a-InGaZnO₄ (cooling rate 3 K/ps), O atom (neighbours Zn at 2.03 Å (which has 4 O), Ga at 2.04 Å (5 O), In at 2.13 Å (4 O), Ga at 2.30 Å (4 O); 2.44 Å from the defect) at an O vacancy (charge +1; the missing O was bonded to 1 Ga and 2 Zn; nearest metals Ga at 1.5 Å, Zn at 2.0 Å, Zn at 2.0 Å, Ga at 2.9 Å and Ga at 3.0 Å) by HSE06 on r2SCAN geometries (remark: a learned potential made the glass; this form is never the stable one in HSE06) -> site-projected s spin magnetisation (PAW sphere) 0.009 electrons, p-orbital spin population in the atom's PAW sphere 0.058 electrons